optB88-vdW predicts that Ir2NiSi6 [#139] (remark: without LO-TO splitting) has a highest-frequency Γ mode without LO–TO splitting of 385 cm^-1.